Compound & System & Functional & Remark & Energy of the highest occupied electronic state in the slab's upper half, with the vacuum level at zero [eV] & Vacuum-referenced CBM projected on the upper half of the slab [eV] \\
\hline
initially bare Si(111), with adatoms and rest atoms (2×2), after adsorbing 19.5 F per nm² & 1.53 nm² cell & r2SCAN+rVV10 & a rebuilt layer, which a real surface needn't reach; this method missed its lab check on level shifts & -6.91 & -5.19 \\